Computed values

amorphous form of AlF₃, reaction Al* + 3 F* + SiCl4(g) → Al vacancy + AlF2Cl(g) + SiFCl3(g) at a top Al atom (originally bonded to 5 F), lateral cell area of 1.39 nm²
functional: rev-vdW-DF2//r²SCAN+rVV10
remark: r2SCAN+rVV10 missed its lab check on which materials etch; one site of one small amorphous model
overall reaction energy per removed atom: 3.44 eV

H-covered 4H-SiC(000-1), reaction H* + H* → H2(g) (recombinative desorption) at two neighbouring top atoms (C-H and C-H), 0.98 nm² cell
functional: r²SCAN+rVV10
remark: this method missed its lab check on barriers; a spin crossing wasn't calculated
activation barrier: 4.51 eV

bare W(110) surface, MoOCl4 adsorbed on a full inhibitor layer of butylphosphonic acid (bound by BuPO3H2 → PC4H10O3* + ½ H2; 5.4 per nm²), less one molecule per cell,, lateral cell area: 1.48 nm²
functional: transition-state theory on r²SCAN+rVV10
remark: not checked against measurements; each molecule is taken to wait as the bound ion; the adsorbed precursor is ionized, so this holds only at about one per cell; the reference layer relaxed to a lower form; with estimated vibrations
molecular desorption activation energy from the local Arrhenius slope at 400 °C: 2.74 eV
base-10 logarithm of the Arrhenius A factor for non-dissociative desorption in s⁻¹ at 400 °C: 16.6
log10 k_des (k_des in s⁻¹) for desorption of the intact molecule at 250 °C: -9.8
log10 k_des (k_des in s⁻¹) for desorption of the intact molecule at 400 °C: -3.9
log10 k_des (k_des in s⁻¹) for desorption of the intact molecule at 550 °C: -0.2

gaseous Co(iPr-amd)2, iPr-amd: N,N'-diisopropylacetamidinate
functional: PBE0-D3(BJ)
energy of the doublet relative to the quartet: 60.8 kJ/mol